{"compound": "amorphous InGaZnO4 quenched at 3 K/ps", "system": "Zn atom (bonded to 5 O; 3.05 Å from the defect) at interstitial H (charge -1; as H on metal; nearest metals Zn at 1.7 Å, In at 2.0 Å, Ga at 2.4 Å, Zn at 3.0 Å and Ga at 3.1 Å)", "method": "r2SCAN", "remark": "such values missed their lab check; a learned potential made the glass; usually not the lowest form at this charge", "electric quadrupole interaction constant C_Q(⁶⁷Zn) [MHz]": 12.3, "EFG asymmetry parameter η": 0.80}
{"compound": "In-Ga-Zn oxide (amorphous, 2:1:2 metal atomic ratio)", "system": "H atom (neighbours In at 1.81 Å (which has 5 O), In at 2.00 Å (5 O); nearest O at 2.43 and 2.63 Å) at interstitial H (charge -1; as H on metal; nearest metals In at 1.8 Å, In at 2.0 Å, In at 3.0 Å, Ga at 3.0 Å and Zn at 3.2 Å)", "method": "r2SCAN", "remark": "such values missed their lab check, which had only other elements; a learned potential made the glass; usually not the lowest form at this charge", "²H quadrupole coupling constant C_Q [MHz]": 0.042, "EFG asymmetry parameter η": 0.70}
{"compound": "AuCu3-type Pd3Mg", "method": "r2SCAN + spin-orbit coupling + Boltzmann transport", "remark": "the same calculation in r2SCAN missed its lab check", "electron mean free path at 295 K, ρλ/ρ_ph [nm]": 9.41, "current-weighted electron mean free path at 295 K [nm]": 13.6}
{"compound": "Ir", "space_group": "Fm-3m", "system": "suspended (100)-oriented film, 0.77 nm in thickness,, 4 atomic layers", "method": "PBEsol on rescaled r2SCAN geometries", "remark": "this method missed its lab check on elements' work functions", "work function [eV]": 5.74}